Simulation summary

[r2SCAN+rVV10//rev-vdW-DF2] Ir(CH2CHCH2)2* + H* -> Ir(CH2CHCH2)* + CH3CHCH2* on Ir (111) (remark: the same calculation in rev-vdW-DF2 missed its lab check; the barrier may be far too high, as the path may not begin at the reactant's lowest pose): activation barrier from reactants adsorbed at infinite separation = 1.35 eV
[rev-vdW-DF2] reaction Rh(C2H4)2(Cp)* + H* → Rh(C2H4)2* + CpH* on Si-terminated MnP-type RhSi(011) (axes b < a < c) (remark: this method missed its lab check; DFT didn't follow the whole path): activation barrier from reactants adsorbed at infinite separation = 0.93 eV
[optB88-vdW//rev-vdW-DF2] RhCl3* + H* -> RhCl2* + HCl* on Rh (111) (remark: the same calculation in rev-vdW-DF2 missed its lab check; only an estimate, as no saddle converged): activation barrier from reactants adsorbed at infinite separation = 1.23 eV
[optB88-vdW//rev-vdW-DF2] the reaction MoO2I2* + Si(CH3)3* → MoO2I* + SiI(CH3)3* on Mo(110) (remark: the same calculation in rev-vdW-DF2 missed its lab check): activation barrier from reactants adsorbed at infinite separation = 2.17 eV
[rev-vdW-DF2] surface reaction ScCp2Cl(ads) + AlCl3(ads) → ScCp2(ads) + AlCl4(ads) on Al/Sc-terminated Al3Sc(111) (remark: this method missed its lab check; further bonds break past the saddle; the top lies below the separated reactants or products): activation barrier from reactants adsorbed at infinite separation = 0.46 eV
[rev-vdW-DF2] surface step H2* + Cl* → HCl* + H* over Si-terminated MoSi2(112) (tetragonal phase) (remark: this method missed its lab check): activation barrier from reactants adsorbed at infinite separation = 1.17 eV
[rev-vdW-DF2] reaction NbH3Cp2* + H* → NbH3(Cp)* + CpH* on Si-terminated NbSi2(10-12) (remark: this method missed its lab check; the saddle is only one stage's, and another may be higher; the barrier may be far too high, as the path may not begin at the reactant's lowest pose; DFT didn't follow the whole path): activation barrier from reactants adsorbed at infinite separation = 1.41 eV
[r2SCAN+rVV10//rev-vdW-DF2] reaction RuO3(OH)* + H* → RuO3* + H2O* on Al-terminated RuAl(100) (remark: the same calculation in rev-vdW-DF2 missed its lab check; a much lower path may exist; probably too high; only an estimate, as no saddle converged): activation barrier from reactants adsorbed at infinite separation = 2.41 eV
[optB88-vdW//rev-vdW-DF2] CoHCl* + H* -> CoCl* + H2* on Co (0001) (remark: the same calculation in rev-vdW-DF2 missed its lab check; only an estimate, as no saddle converged): activation barrier from reactants adsorbed at infinite separation = 0.96 eV
[r2SCAN+rVV10//rev-vdW-DF2] Al(CH3CH(CH2)CH3)3* + TiI4* → Al(CH3CH(CH2)CH3)3I* + TiI3* on the Al-terminated Al3Ti(110) surface (remark: the same calculation in rev-vdW-DF2 missed its lab check; may include the slab's own magnetism): activation barrier from reactants adsorbed at infinite separation = 0.29 eV
[r2SCAN+rVV10//rev-vdW-DF2] the reaction RuOF4* + Si* → RuOF3* + SiF* on Ru(0001) (remark: the same calculation in rev-vdW-DF2 missed its lab check): activation barrier from reactants adsorbed at infinite separation = 0.54 eV
[r2SCAN+rVV10//rev-vdW-DF2] surface step TiCl4* + H* ⟶ TiCl3* + HCl* on C54-type TiSi2(111) terminated by Si (remark: the same calculation in rev-vdW-DF2 missed its lab check): activation barrier from reactants adsorbed at infinite separation = 1.29 eV
[optB88-vdW//rev-vdW-DF2] the reaction Si2H6* + Cl* → SiH3SiH2* + HCl* on Si-terminated TaSi2(10-12) (remark: the same calculation in rev-vdW-DF2 missed its lab check; an adsorbate has partly split; a lower path, on which other bonds change too, may exist): activation barrier from reactants adsorbed at infinite separation = 2.03 eV
[rev-vdW-DF2] CCCHO* + O* -> CCCO* + OH* on Cu (111) (remark: this method missed its lab check): activation barrier from reactants adsorbed at infinite separation = 0.82 eV
[optB88-vdW//rev-vdW-DF2] NH3* + Cl* -> NH2* + HCl* on W (110) (remark: the same calculation in rev-vdW-DF2 missed its lab check; only an estimate, as no saddle converged): activation barrier from reactants adsorbed at infinite separation = 1.74 eV
[optB88-vdW//rev-vdW-DF2] the reaction NiCp2* + H* → Ni(Cp)* + CpH* on Ni-terminated δ-Ni2Si(100) (axes b < a < c) (remark: the same calculation in rev-vdW-DF2 missed its lab check; the path may rise further; only an estimate, as no saddle converged): activation barrier from reactants adsorbed at infinite separation = 1.17 eV